First-principles data

monoclinic HfO2(001) film on an amorphous SiO2 substrate, O atom (bonded to 2 Hf at 1.95 to 1.97 Å with an angle of 112°; 4.5 Å from the defect's centre; 0.3 Å into the monoclinic HfO2 from the interface) at interstitial H (charge -1; 4.1 Å into the amorphous SiO2 from the interface) in a stack by r2SCAN ΔSCF on HSE06 geometries (remark: atoms' shifts narrowly missed their lab check; one small model of the interface) → core-level O 1s binding-energy shift (relative to the mean line inside the monoclinic HfO2 without the defect) -1.40 eV
2H-WSe2:Zr (P63/mmc, [Zr] = 6.7×10²⁰ cm⁻³, 4.17% of W sites), layered bulk crystal, periodic neutral dopants, pristine r2SCAN+rVV10 cell, no SOC by r2SCAN on r2SCAN+rVV10 geometries (remark: not checked against measurements) → shift of the valence band edge on doping (aligned at the host's cores) 0.127 eV, spectral weight kept by the valence band edge 87 %, share of the valence band edge on Zr 4.2 %, shift of the conduction band edge on doping (aligned at the host's cores) 0.045 eV, spectral weight kept by the conduction band edge 96 %, share of the conduction band edge on Zr 0.5 %
4H-SiC(11-20) dosed from the pristine state to 0.9 adsorbed HCl per nm², simulation cell with a 1.07 nm² cross-section parallel to the surface by r2SCAN+rVV10 (remark: this method missed its lab check on level shifts) → highest occupied level of the slab's upper half (relative to vacuum) -5.69 eV, lowest unoccupied level of the slab's upper half (relative to vacuum) -4.67 eV
acidic Si–O hydrolysis (cluster: Si(CH3)(OH)2-OSiH3, model for: low-k SiCOH, etchant: aq. H3O⁺), cluster-continuum, 1 added explicit waters, etchant at 1 M, addition–elimination via an adduct by DLPNO-CCSD(T)/CBS//B3LYP-D4 plus ωB97M-V/SMD solvation (remark: this method missed its lab check; with so few waters the barrier may be far off) → Gibbs energy barrier at 25 °C (largest rise from the reactants or any minimum reached first) 81.3 kJ/mol, log10 of the Eyring rate per bond in s⁻¹ (25 °C, 1 mol/L of etchant) -1.4
baddeleyite (zirconium oxide), Si–C defect pair (Si_Zr–C_O), charge -2, at a 4-fold site of O, C1 symmetry, atom: the defect's Si, with 3 O and 1 C as neighbours by r²SCAN (remark: the structure may be metastable in r2SCAN) → single-atom (Einstein) wavenumber (stiffest axis, with all other atoms held) 587 cm-1, single-atom (Einstein) wavenumber (middle axis, with all other atoms held) 579 cm-1, single-atom (Einstein) wavenumber (softest axis, with all other atoms held) 504 cm-1
hydroxylated (0001) surface of α-Al2O3 at a bridging OH coverage of 15.3 nm⁻², band of the symmetric Si-C stretch of CH3 bonded to Si (one mode per cell) at the reacting site before the step O-SiMe3* + ZnEt2 → O-ZnEt* + SiMe3Et (earlier: SiMe3(NMe2) binds at O-H and loses NMe2 as HNMe2), cell covering 1.4 square nanometres by rev-vdW-DF2 → mean length of the stretching bonds 1.894 Å
GaMe3 adsorbed on fluorinated MgO(111), with 13.1 bridging F per nm², adsorbed without dissociation, 1.09/nm² by ωB97M-V//r2SCAN+rVV10 (remark: not checked against measurements) → adsorption energy (negative if bound) -0.43 eV
the reaction (CH3)2NNH2* → N(CH3)2* + NH2* on Mo(110) precovered with 2.7 CH2CHCH2 per nm², 1.12 nm² cell by harmonic transition-state theory on RPBE//rev-vdW-DF2 (remark: the layer rearranges into a higher form than its reference, and a lower one may exist; may be too fast, as any rise to the separated fragments isn't counted) → log10 of the forward rate constant in s⁻¹ (200 °C) 6.4, log10 of the forward rate constant in s⁻¹ (300 °C) 7.5, log10 of the forward rate constant in s⁻¹ (400 °C) 8.3